DFT results

otherwise adsorbate-free β2(2×4) GaAs(001), reaction H* → H(g) (desorption of a radical) at a surface Ga atom at the trench's edge, nothing adsorbed on one neighboring As, simulation cell of 2.55 nm² by RPBE//r2SCAN+rVV10 (remark: not checked against measurements) → desorption energy 1.58 eV
4H-SiC(0001) with bilayer steps and an adsorbed H layer, reaction H* → H(g) (desorption of a radical) at a surface C atom at a step's edge, 2.62 nm² simulation cell by ωB97M-V//r2SCAN+rVV10 (remark: not checked against measurements) → desorption energy 4.68 eV